Computed values

When a thin (100)-oriented layer of WCo3 (about 8 Å thick ({0001} on the underlying hexagonal axes), with Cu for the outermost Co) is calculated with GGA-PBEsol, the N(E) within ~0.2 eV of EF is 0.845 states/eV per atom. We ran HISS on tetragonal Sc2CoAl4Ge2 in No. 139 and found that its N(E) within ~0.2 eV of EF is 0.181 states/eV per atom. When the (010) surface of Hf4RhPd in Cmmm (10.5 Å film) is calculated with r²SCAN+SOC, the N(E) within ~0.2 eV of EF is 1.162 states/eV per atom. We ran HISS+SOC on marcasite-type NiSe2 in Pnnm and found that its N(E) within ~0.2 eV of EF is 0.119 states/eV per atom. We ran GGA-PBEsol on trigonal ordered Sr0.5Ca0.5Si2 in No. 164 and found that its N(E) within ~0.2 eV of EF is 0.209 states/eV per atom. When the (001) facet of orthorhombic HfAuIn in No. 63 (5.1 Å film) is calculated with r²SCAN, the N(E) within ~0.2 eV of EF is 0.746 states/eV per atom. When the (100) facet of monoclinic CaMg2Zn9 in No. 12 (4.2 Å film) is calculated with optB88-vdW (remark: doubtful), the N(E) within ~0.2 eV of EF is 0.467 states/eV per atom. We ran r²SCAN on a thin (100)-oriented layer of ZrAu2 (about 7 Å thick, with Pd for the outermost Au) and found that its N(E) within ~0.2 eV of EF is 1.089 states/eV per atom. When the (11-20) surface of Pt2Zn4AlSi in P-6m2 (4.2 Å film) is calculated with r²SCAN, the N(E) within ~0.2 eV of EF is 0.408 states/eV per atom. When the (11-20) facet of hexagonal TiSe (titanium(II) selenide) in No. 187 (11.8 Å film) is calculated with HISS, the N(E) within ~0.2 eV of EF is 0.180 states/eV per atom. We ran r²SCAN+SOC on the (010) surface of HfTa2MoC4 in C2/m (6.3 Å film) and found that its N(E) within ~0.2 eV of EF is 0.369 states/eV per atom. We ran SCAN+rVV10 on the (001) facet of tetragonal ordered Zr0.5Ti0.5N in No. 141 (10.9 Å film) and found that its N(E) within ~0.2 eV of EF is 0.409 states/eV per atom. When tetragonal Ni3Sn in No. 139 is calculated with BLYP, the N(E) within ~0.2 eV of EF is 0.590 states/eV per atom and the Fermi velocity averaged over the Fermi surface is 4.349 10⁵ m/s. We ran DFT-LDA on the (110) facet of tetragonal NiCu3 in No. 123 (7.1 Å film) and found that its N(E) within ~0.2 eV of EF is 0.656 states/eV per atom. When the (110) facet of tetragonal La2YNi in No. 99 (4.9 Å film) is calculated with SOGGA (remark: doubtful), the N(E) within ~0.2 eV of EF is 1.178 states/eV per atom. When NiAl4 in I4/mmm is calculated with HSE, the N(E) within ~0.2 eV of EF is 0.283 states/eV per atom.